We ran r2SCAN+rVV10//rev-vdW-DF2 on AlCl3(ad) → AlCl2(ad) + Cl(ad) on Al/Ni-terminated NiAl(110) precovered with CO at 8.5 × 10¹⁴ cm⁻² (cell cross-section 0.94 nm^2) (remark: the same calculation in rev-vdW-DF2 missed its lab check on clean surfaces' barriers; the barrier may be too high, as the path starts above the reactants' lowest state; the saddle has no imaginary mode on a rigid slab; it binds differently on the clean surface) and found that its ΔETS relative to the clean surface (gas-phase reference for both) is 1.26 eV. We ran r²SCAN on a near-interface Si dangling bond backed by three Si, Al2O3 on Si(001) (0.5 Å into the Si from interface 2, the lower (001) face of Si against Al2O3, total charge 0, reaction: among the atoms of Si• + HCl, a step that breaks O-H) (remark: one path at one site in one model; a more direct path may be much lower; the start was held apart, and is no minimum; more than one step, with one saddle converged; the start differs between HSE06 and r2SCAN; not checked against measurements) and found that its forward reaction barrier is 0.53 eV. We ran r2SCAN on HSE06 geometries on Ge replacing Si paired with vanadium replacing Si in 4H-carborundum in #186 (4H polytype, charge 0, spin 1/2, on the hexagonal site of Si and the quasi-cubic site of Si, about Cs symmetry, nucleus: C with 3 Si at 1.86 to 1.89 Å and 1 V at 1.95 Å, 1.95 Å from the atom with the most spin) (remark: in a test radical the isotropic part was over 25% off the all-electron value) and found that its isotropic HFCC for ¹³C is -16.9 MHz and its dipolar part of the ¹³C hyperfine interaction, (A∥ − A_iso)/2 is -1.07 MHz. We ran RPBE//rev-vdW-DF2 on the surface reaction CF3C(O)O_ads → CF2C(O)O_ads + F_ads on Ir(111) with 7.8 × 10¹⁴ cm⁻² of preadsorbed F (cell cross-section 1.03 nm^2) and found that its barrier height from the adsorbed reactant to the transition state is 1.67 eV, its reverse Ea relative to isolated adsorbed products is 0.25 eV and its ΔETS relative to the clean surface (gas-phase reference for both) is -0.07 eV. When atomic H adsorbed on Al-terminated γ-TiAl(110) precovered with 15.3 Al per nm² (cell cross-section 1.37 nm^2) is calculated with RPBE//rev-vdW-DF2 (remark: the same calculation in rev-vdW-DF2 missed its lab check on clean surfaces), the formation energy w.r.t. H2 gas is -0.31 eV and the change in E_ads with respect to the pristine surface (positive = less strongly bound) is 0.10 eV. When B substituting for Si at the coincidence interface of Si-terminated CoSi2(111) with N-terminated wurtzite AlN(000-1) (one solute atom per 1.10 nm², matched at 9:13 surface cells, rotated by 13.9°, AlN strained by 0.7% and 0.7%) is calculated with GGA-PBEsol (remark: the same calculation in r2SCAN missed its lab check; an idealized interface, with no sites tried inside the AlN; the conductor would break within itself first; includes a transfer of charge that parted faces wouldn't have), the Rice-Wang ΔW_sep per solute, solute retained on the cleaved AlN surface (< 0 embrittling) is -3.29 eV. We ran rev-vdW-DF2 on an ordered monolayer of the alcohol C4H10O (R-OH → RO* + ½ H2, R = butyl) on bare Al(111) (3.63 molecules per nm², 1 per cell) (remark: not checked against measurements) and found that its work function of the bare surface is 4.25 eV. We ran r2SCAN ΔSCF on r2SCAN+rVV10 geometries on an O atom (bonded to H, and to 2 Pt of the surface) of intact adsorbed OH on clean Pt(111) (adsorbed at a surface density of 0.94 × 10¹⁴ per cm²) and found that its O 1s binding energy (referenced to the Fermi level, calibrated to one measured line) is 530.41 eV. When oxygen vacancy near the HfSiO4/Si(001) interface (2.7 Å into the amorphous HfSiO4 from interface 1, the upper (001) face of Si against HfSiO4, total charge +1, reaction: H in the O vacancy → the vacancy + H on a nearby anion) is calculated with r2SCAN + harmonic transition-state theory (remark: one path at one site in one model; the products have a lower arrangement; only H's modes are counted; no tunnelling; not checked against measurements), the kH/kD for the reverse reaction at 125 °C is 1.5 and the kH/kD for the reverse reaction at 400 °C is 1.4. When brittle cleavage parallel to the (001) crystallographic plane of SiO2 (silicon(IV) oxide) in #92 (α-cristobalite structure, cut between atomic planes 0.79 Å apart, with O outermost on both sides) is calculated with r²SCAN (remark: on a k-mesh that may miss the band edges), the theoretical Eg with the two halves rigidly pulled apart by 0.15 Å is 6.26 eV, the theoretical Eg with the two halves rigidly pulled apart by 0.3 Å is 6.00 eV, the theoretical Eg with the two halves rigidly pulled apart by 0.45 Å is 5.57 eV, the theoretical Eg with the two halves rigidly pulled apart by 0.6 Å is 5.02 eV, the theoretical Eg with the two halves rigidly pulled apart by 0.8 Å is 4.26 eV and the theoretical Eg with the two halves rigidly pulled apart by 1.05 Å is 3.44 eV. We ran LAK on r2SCAN geometries on an In atom (bonded to 6 O; 3.72 Å from the defect) at interstitial H (charge +1; as a hydroxyl; nearest metals In at 2.6 Å, In at 2.6 Å, In at 2.9 Å, In at 3.4 Å and In at 3.5 Å) in In-Zn-O in the amorphous phase (In:Zn at. ratio 2:1) (remark: such values missed their lab check, which had only other elements; a learned potential made the glass; the sign means little, as η is near 1) and found that its ¹¹⁵In NMR quadrupolar coupling parameter C_Q is -275 MHz. We ran r²SCAN on a C interstitial (C_i) in rhombohedral lanthanum aluminum oxide and found that its Q_Bader(C), q = -2 is -1.19 e. We ran HSE on Zr replacing Al (Zr_Al) in wurtzite aluminium nitride in #186 (charge -1, spin 1, about C3v symmetry, nucleus: Al with 4 N at 1.86 to 1.93 Å, 2.84 Å from the atom with the most spin, mean of 3 alike) (remark: the isotropic part lacks core polarization) and found that its smallest-magnitude principal value of the ²⁷Al hyperfine tensor is 0.12 MHz, its ²⁷Al principal hyperfine constant Aii (middle in magnitude) is 1.45 MHz and its ²⁷Al principal hyperfine constant Aii (largest in magnitude) is 3.06 MHz. When heavily zinc-doped GaAlAs2 (P-4m2) with 12.5% aluminum-site substitution (1.4×10²¹ cm⁻³) (ordered alloy, neutral dopants in a periodic supercell, undoped r2SCAN lattice parameters, without SOC) is calculated with HSE06 on r2SCAN geometries (remark: this method missed its lab check), the theoretical doping-induced band gap change between the host-like band edges is -0.102 eV. We ran LAK on r2SCAN geometries on an O atom (bonded to 2 In and 2 Ga at 1.85 to 2.40 Å) in In-Ga-O in the amorphous phase (In:Ga at. ratio 1:2) (undefected host, quenched structure no. 8) (remark: such values missed their lab check; a learned potential made the glass; the sign means little, as η is near 1) and found that its ¹⁷O quadrupolar coupling constant C_Q is -4.05 MHz. We ran HSE on F on O's site next to Sc on Hf's site in monoclinic HfO2 in P21/c (charge -1, spin 1/2, on the O site with 3 Hf at a mean 2.08 Å, about C1 symmetry, nucleus: Hf with 6 O at 2.07 to 2.28 Å and 1 F at 2.19 Å, with the most spin) (remark: hardly checked against measurements for such a metal; the orbital term is left out, and may be large; the isotropic part lacks core polarization) and found that its smallest-magnitude principal value of the ¹⁷⁷Hf hyperfine tensor is 0.19 MHz, its intermediate-magnitude principal value of the ¹⁷⁷Hf hyperfine tensor is -17.4 MHz and its ¹⁷⁷Hf A-tensor eigenvalue of largest magnitude is -25.0 MHz. We ran r²SCAN on a Ga atom (bonded to 4 O; 3.88 Å from the defect) at an O vacancy with one H 3.5 Å away (charge -1; as H on metal; the missing O was bonded to 3 In and 1 Zn; the metals nearest to the vacant site are Zn at 1.5 Å, Zn at 1.7 Å, Zn at 1.8 Å, Zn at 2.4 Å and Zn at 3.2 Å) in amorphous InGaZnO4 (remark: not checked against measurements; a learned potential made the glass; metals trap two of the electrons, and in HSE06 such forms are almost never as stable as charge +1; includes a lasting rearrangement of the glass; without the cell's charged background, about 0.2 eV higher per unit of positive charge; with the core hole its sign may differ) and found that its Ga 1s BE shift (initial state only) vs. mean Ga BE of the defect-free film is 0.03 eV and its defect-induced initial-state shift in the Ga 1s binding energy of the same atom is 0.05 eV. We ran ωB97M-V without VV10//ωB97X-D3(BJ) on gaseous Cu(acac)(py) (name: (acetylacetonato)(pyridine)copper) (remark: not checked against measurements) and found that its static isotropic electronic polarizability α_iso is 24.0 Å³. When aqueous Si–N hydrolysis of the SiF3-N(SiH3)2 cluster model of SiN_x with water as the attacking species (with 1 more explicit water, in pure H2O, adduct-forming associative path) is calculated with r2SCAN-D4/SMD//B3LYP-D4 (remark: this method missed its lab check; the change with temperature is unreliable; ωB97M-V's Si-N barriers are far below those from measured etch rates), the common logarithm of the transition-state theory (TST) rate per bond per second in pure water at 80 °C is 3.7 and the common logarithm of the transition-state theory (TST) rate per bond per second in pure water at 160 °C is 3.8. We ran GGA-PBEsol on a supported In_5 cluster on bare RuO2(110) (most stable horizontal arrangement) (remark: the slab's magnetism may be an artefact) and found that its shortest intracluster In–In distance is 2.91 Å, its shortest interatomic distance to O in the surface is 2.12 Å, its cluster charge by Bader (QTAIM) partitioning is 3.07 e, its net spin magnetisation of the cluster by Hirshfeld partitioning is 0.0 μ_B and its E_adh, frozen free-cluster reference (positive = bound) is 8.82 eV. We ran transition-state theory on RPBE with r2SCAN+rVV10's prefactor on a single Zn adatom on clean TaC(100) (remark: the same calculation in r2SCAN+rVV10 missed its lab check on barriers; only a scale, as the barrier is under 3 kT) and found that its hopping rate per path in the easiest direction at 25 °C is 5.6e+10 s⁻¹, its hopping rate per path in the easiest direction at 100 °C is 1e+11 s⁻¹, its hopping rate per path in the easiest direction at 250 °C is 2e+11 s⁻¹ and its hopping rate per path in the easiest direction at 400 °C is 2.9e+11 s⁻¹. We ran r²SCAN on vacancy-assisted Sb migration in IrSi (iridium monosilicide) in #62 (Si sublattice, paired with V_Si, lattice parameters b < a < c, rich limits at the elemental references or the onset of spontaneous vacancy formation, other compounds not considered) (remark: this method missed its lab check; an upper bound; diffusion in real samples may be far faster) and found that its Q with thermal equilibrium vacancies (Ir-rich limit) is 3.10 eV and its Q with thermal equilibrium vacancies (Si-rich limit) is 4.57 eV. When an O atom (bonded to 1 In and 2 Ga; 2.95 Å from the defect) at an O vacancy holding two H (charge +2; as one H on metal and a hydroxyl; the missing O was bonded to 1 In and 2 Ga; nearest metals Ga at 1.8 Å, Ga at 2.0 Å, In at 2.6 Å, In at 3.3 Å and In at 3.3 Å) in In-Ga-O in the amorphous phase (In:Ga at. ratio 2:1) is calculated with HSE06 on r2SCAN geometries (remark: such values missed their lab check; a learned potential made the glass; includes a lasting rearrangement of the glass), the ¹⁷O quadrupolar coupling constant C_Q is 5.32 MHz. When the reaction of InF3 with CH3OH to form In(CH3O)F2 and HF in the gas phase is calculated with ωB97M-V//ωB97X-D3(BJ), the molar Gibbs energy change on reaction at 200 °C and a pressure of 1 bar is 28.4 kJ mol⁻¹, the molar Gibbs energy change on reaction at 300 °C and a pressure of 1 bar is 29.6 kJ mol⁻¹ and the molar Gibbs energy change on reaction at 400 °C and a pressure of 1 bar is 30.7 kJ mol⁻¹.